r²SCAN ΔSCF on r²SCAN+rVV10 geometries run on (2×2)-O_hcp/Ru(0001) at θ_O = 0.25, C atom (in C2H6N; bonded to 3 H and N; C-N 1.46 Å) of the adsorbed product of the step Ti(NMe2)4 → Ti(NMe2)3* + NMe2*, coverage 0.99 × 10¹⁴ cm⁻² (remark: its lab check passed, but had no case like this; the product may have lower forms) finished: Fermi-referenced C 1s XPS binding energy calibrated to a single measured peak = 285.51 eV
HSE06 ΔSCF on r²SCAN+rVV10 geometries run on clean (001)-oriented monoclinic HfO2 surface, C atom (bonded to 3 H and C; one of 2 alike) of intact adsorbed acetylacetone (enol), coverage 0.95 × 10¹⁴ cm⁻² (remark: its lab check passed, but had no case like this; the surface is metastable, as it has a lower form; at best metastable, as a reacted form is lower; a bond of the surface opens) finished: carbon 1s ionisation energy referred to the adsorbate-free surface's vacuum level after calibration against a single measured line = 290.10 eV
PBEsol ΔSCF on r²SCAN+rVV10 geometries run on (2×1)-reconstructed Si(100) surface with each dimer atom capped by one H, C atom (in C4H9O; bonded to 3 H and C) of reacted butanal (turned into C4H9O (with H from the slab, on Si)), coverage 0.85 × 10¹⁴ cm⁻² (remark: other products may be lower) finished: carbon 1s ionisation energy referred to the adsorbate-free surface's vacuum level after calibration against a single measured line = 289.46 eV
HSE06 ΔSCF on r²SCAN+rVV10 geometries run on gaseous bis(1-dimethylamino-2-methyl-2-propoxo)germanium (Ge(dmamp)2), C atom (bonded to 2 H, N and C; C-N 1.46 Å, C-C 1.54 Å), isolated molecule finished: C 1s ionization potential (IP, relative to vacuum, aligned to one experimental line) = 290.73 eV, C 1s XPS peak shift in binding energy, referenced to C with 4 bonded H neighbours in CH4 vapour = -0.11 eV
RPBE ΔSCF on r²SCAN+rVV10 geometries run on bare CoSi2(111), ending in a Si-Co-Si trilayer, C atom (in C2H5Zn; bonded to 3 H and C) of reacted ZnEt2 (split into C2H5Zn (on Co and Si) and C2H5 (on Si)), coverage 0.91 per nm² (remark: its lab check passed, but had no case like this; other products may be lower) finished: Fermi-referenced C 1s XPS binding energy calibrated to a single measured peak = 283.84 eV
HSE06 ΔSCF on r²SCAN+rVV10 geometries run on bare amorphous InGaZnO4, C atom (in C5H5Mg; bonded to H and 2 C) of reacted MgCp2 (split into C5H5Mg (on O and Zn) and C5H5 (on In)), coverage 0.86 per nm² (remark: its lab check passed, but had no case like this; one small patch, and a learned potential made the glass; other products may be lower) finished: carbon 1s ionisation energy referred to the adsorbate-free surface's vacuum level after calibration against a single measured line = 289.97 eV
PBEsol ΔSCF on r²SCAN+rVV10 geometries run on bare TiN(100), C atom (bonded to 3 H and C; one of 3 alike) of intact adsorbed NEt3, coverage 0.86 per nm² (remark: its lab check passed, but had no case like this; the hole is probably overscreened in this small cell) finished: Fermi-referenced C 1s XPS binding energy calibrated to a single measured peak = 286.16 eV
RPBE ΔSCF on r²SCAN+rVV10 geometries run on pristine copper (111) substrate, C atom (bonded to H, 2 C and Mg; one of 4 alike) of intact adsorbed MgCp2, coverage 1.14 × 10¹⁴ cm⁻² (remark: its lab check passed, but had no case like this; partly dissociated, with a bond stretched by over 18%; at best metastable, as a reacted form is lower) finished: Fermi-referenced C 1s XPS binding energy calibrated to a single measured peak = 284.06 eV
HSE06 ΔSCF on r²SCAN+rVV10 geometries run on gaseous tris(methylcyclopentadienyl)scandium (Sc(MeCp)3), C atom (bonded to 3 H and C; one of 3 alike), isolated, in vacuum (remark: its lab check passed, but lacked some of these elements) finished: C 1s ionization potential (IP, relative to vacuum, aligned to one experimental line) = 290.52 eV, C 1s XPS peak shift in binding energy, referenced to C with 4 bonded H neighbours in CH4 vapour = -0.32 eV
RPBE ΔSCF on r²SCAN+rVV10 geometries run on Mo(110)-(2×1) with 0.5 ML of O in threefold hollow sites, C atom (bonded to 3 H and C; one of 2 alike) of intact adsorbed 3-hexyne, coverage 0.89 × 10¹⁴ cm⁻² (remark: its lab check passed, but had no case like this; a bond of the surface opens) finished: Fermi-referenced C 1s XPS binding energy calibrated to a single measured peak = 284.45 eV
PBEsol ΔSCF on r²SCAN+rVV10 geometries run on clean (0001)-oriented α-Al2O3 surface, C atom (in C2H3O2; bonded to 2 O and C) of reacted acetic acid (split into C2H3O2 (on Al) and H (on O)), coverage 0.73 × 10¹⁴ cm⁻² (remark: other products may be lower; less sure, as electrons probably drifted into a level that the hole pulls down) finished: carbon 1s ionisation energy referred to the adsorbate-free surface's vacuum level after calibration against a single measured line = 293.86 eV
PBEsol ΔSCF on r²SCAN+rVV10 geometries run on gaseous hexacarbonylmolybdenum (Mo(CO)6), C atom (bonded to O and Mo; one of 6 alike), isolated, in vacuum (remark: its lab check passed, but lacked some of these elements) finished: C 1s ionization potential (IP, relative to vacuum, aligned to one experimental line) = 293.40 eV, C 1s XPS peak shift in binding energy, referenced to C with 4 bonded H neighbours in CH4 vapour = 2.56 eV
HSE06 ΔSCF on r²SCAN+rVV10 geometries run on amorphous SiO2 surface with Si-CH3 species at an areal density of 4.1 nm⁻², C atom (in a molecule with no bond to the surface; bonded to 3 H and O; one of 3 alike) of intact adsorbed SiPh(OMe)3, coverage 0.69 × 10¹⁴ cm⁻² (remark: its lab check passed, but had no case like this; one small patch, and a learned potential made the glass) finished: carbon 1s ionisation energy referred to the adsorbate-free surface's vacuum level after calibration against a single measured line = 291.50 eV
RPBE ΔSCF on r²SCAN+rVV10 geometries run on clean RuAl(110) slab, C atom (in C6H18N3Sn; bonded to 3 H and N; C-N 1.44 Å; one of 5 alike) of reacted Sn(NMe2)4 (split into C6H18N3Sn (on Al and Ru) and C2H6N (on Al and Ru)), coverage 1.00 × 10¹⁴ cm⁻² (remark: its lab check passed, but had no case like this; other products may be lower) finished: Fermi-referenced C 1s XPS binding energy calibrated to a single measured peak = 285.06 eV
RPBE ΔSCF on r²SCAN+rVV10 geometries run on pristine platinum (111) substrate, C atom (in C9H9O3Ru; bonded to 3 H and C) of the adsorbed product of the step Ru(dmbd)(CO)3 → C9H9O3Ru* + H* (Ru(dmbd)(CO)3 dissociates at a C-H bond of one of the diene's methyls; dmbd = 2,3-dimethylbutadiene), coverage 0.94 × 10¹⁴ cm⁻² (remark: its lab check passed, but had no case like this; the program warned about the relaxation's electronic state; the product may have lower forms) finished: Fermi-referenced C 1s XPS binding energy calibrated to a single measured peak = 284.05 eV
PBEsol ΔSCF on r²SCAN+rVV10 geometries run on clean (-111)-oriented monoclinic ZrO2 surface, C atom (in C9H24HfN3; bonded to 3 H and C; one of 3 alike) of the adsorbed product of the step Hf(NEtMe)4 → Hf(NEtMe)3* + NEtMe*, coverage 0.75 × 10¹⁴ cm⁻² (remark: its lab check passed, but had no case like this; the product may have lower forms) finished: carbon 1s ionisation energy referred to the adsorbate-free surface's vacuum level after calibration against a single measured line = 289.97 eV
RPBE ΔSCF on r²SCAN+rVV10 geometries run on gaseous tris(diethylamido)aluminium (Al(NEt2)3), C atom (bonded to 3 H and C; one of 6 alike), isolated, in vacuum (remark: its lab check passed, but lacked some of these elements) finished: C 1s ionization potential (IP, relative to vacuum, aligned to one experimental line) = 290.04 eV, C 1s XPS peak shift in binding energy, referenced to C with 4 bonded H neighbours in CH4 vapour = -0.80 eV
PBEsol ΔSCF on r²SCAN+rVV10 geometries run on pristine aluminum (111) substrate, C atom (bonded to H and 2 C) of intact adsorbed acetylacetone (enol), coverage 0.91 × 10¹⁴ cm⁻² (remark: its lab check passed, but had no case like this) finished: Fermi-referenced C 1s XPS binding energy calibrated to a single measured peak = 284.21 eV
RPBE ΔSCF on r²SCAN+rVV10 geometries run on bare NiSi(010), in the setting Pnma, whose b is the shortest axis, C atom (bonded to 3 C) of intact adsorbed Pt(MeCp)Me3, coverage 0.89 per nm² (remark: its lab check passed, but had no case like this; the thin slab distorts; the surface is metastable, as it has a lower form; partly dissociated, with a bond stretched by over 18%; at best metastable, as a reacted form is lower) finished: Fermi-referenced C 1s XPS binding energy calibrated to a single measured peak = 284.40 eV
HSE06 ΔSCF on r²SCAN+rVV10 geometries run on β-Si3N4 (0001) surface without adsorbates, C atom (bonded to 2 O and C, and to N of the surface) of intact adsorbed acetic acid, coverage 0.67 × 10¹⁴ cm⁻² (remark: its lab check passed, but had no case like this; the surface is metastable, as it has a lower form; at best metastable, as a reacted form is lower) finished: carbon 1s ionisation energy referred to the adsorbate-free surface's vacuum level after calibration against a single measured line = 294.73 eV
PBEsol ΔSCF on r²SCAN+rVV10 geometries run on TiSi2(001) (Strukturbericht C54, clean surface), C atom (bonded to 2 C and F) of intact adsorbed hexafluorobutadiene, coverage 0.64 × 10¹⁴ cm⁻² (remark: its lab check passed, but had no case like this; the thin slab distorts; the surface is metastable, as it has a lower form; at best metastable, as a reacted form is lower) finished: Fermi-referenced C 1s XPS binding energy calibrated to a single measured peak = 287.38 eV
PBEsol ΔSCF on r²SCAN+rVV10 geometries run on pristine rhodium (111) substrate, C atom (in C4H10AlO; bonded to 3 H and C; one of 2 alike) of reacted AlMe2(OiPr) (split into C4H10AlO (on Rh) and CH3 (on Rh)), coverage 1.01 × 10¹⁴ cm⁻² (remark: its lab check passed, but had no case like this; other products may be lower) finished: Fermi-referenced C 1s XPS binding energy calibrated to a single measured peak = 284.21 eV
HSE06 ΔSCF on r²SCAN+rVV10 geometries run on AlN(0001), with NH2 on three in four of the top Al atoms and NH3 on the rest, C atom (in C2H3O2, which has no bond to the surface; bonded to 3 H and C) of reacted acetic acid (split into C2H3O2 (with no bond to the surface) and H (on N)), coverage 1.00 per nm² (remark: its lab check passed, but had no case like this; the slab has an unscreened polarization field; the slab's own field lowers the top's lines by roughly 0.55 eV against the substrate's; other products may be lower) finished: carbon 1s ionisation energy referred to the adsorbate-free surface's vacuum level after calibration against a single measured line = 288.78 eV
HSE06 ΔSCF on r²SCAN+rVV10 geometries run on gaseous ethoxytrimethylsilane (SiMe3(OEt)), C atom (bonded to 3 H and C), isolated, in vacuum finished: C 1s ionization potential (IP, relative to vacuum, aligned to one experimental line) = 290.52 eV, C 1s XPS peak shift in binding energy, referenced to C with 4 bonded H neighbours in CH4 vapour = -0.32 eV
r²SCAN ΔSCF on r²SCAN+rVV10 geometries run on pristine tungsten (110) substrate, C atom (in C4H4; bonded to H and C, and to 2 W of the surface) of reacted thiophene (split into C4H4 (on W) and S (on W)), coverage 0.88 × 10¹⁴ cm⁻² (remark: its lab check passed, but had no case like this; other products may be lower) finished: Fermi-referenced C 1s XPS binding energy calibrated to a single measured peak = 282.84 eV
r²SCAN ΔSCF on r²SCAN+rVV10 geometries run on pristine iridium (111) substrate, C atom (bonded to 3 F and C; C-F 1.34 to 1.35 Å, C-C 1.52 Å) of intact adsorbed hexafluoroacetylacetone (enol), coverage 0.98 × 10¹⁴ cm⁻² (remark: its lab check passed, but had no case like this) finished: Fermi-referenced C 1s XPS binding energy calibrated to a single measured peak = 291.45 eV
LAK ΔSCF on r²SCAN geometries run on metal-insulator-metal stack (monoclinic HfO2(001), TaC(001) electrodes), C atom (bonded to 1 Hf at 2.23 Å and 5 Ta at 2.23 to 2.41 Å; in the electrode's outer plane) in a stack (remark: atoms' shifts narrowly missed their lab check; one small model of the interface) finished: XPS binding energy of C 1s with respect to the Fermi level, calibrated to a single experimental line = 282.85 eV, C 1s core-level shift (CLS) with respect to the mean line inside the electrode = -0.18 eV
PBEsol ΔSCF on r²SCAN+rVV10 geometries run on gaseous 2,2,6,6-tetramethyl-3,5-heptanedione (enol) (Hthd), C atom (bonded to O and 2 C; C-O 1.32 Å, C-C 1.37 to 1.51 Å), isolated molecule finished: C 1s ionization potential (IP, relative to vacuum, aligned to one experimental line) = 292.22 eV, C 1s XPS peak shift in binding energy, referenced to C with 4 bonded H neighbours in CH4 vapour = 1.38 eV
r²SCAN ΔSCF on r²SCAN+rVV10 geometries run on pristine tantalum (110) substrate, C atom (in C8H10O2Ru; bonded to 2 H, C and Ru; one of 2 alike) of the adsorbed product of the step Ru(dmbd)(CO)3 → Ru(dmbd)(CO)2* + CO* (dmbd = 2,3-dimethylbutadiene), coverage 0.81 × 10¹⁴ cm⁻² (remark: its lab check passed, but had no case like this; the product may have lower forms) finished: Fermi-referenced C 1s XPS binding energy calibrated to a single measured peak = 283.61 eV
r²SCAN ΔSCF on r²SCAN+rVV10 geometries run on bare Co(0001), C atom (in CH3; bonded to 3 H, and to 3 Co of the surface; one of 2 alike) of reacted InMe3 (split into CH3In (on Co) and 2 × CH3 (on Co)), coverage 1.19 per nm² (remark: its lab check passed, but had no case like this; other products may be lower) finished: Fermi-referenced C 1s XPS binding energy calibrated to a single measured peak = 283.87 eV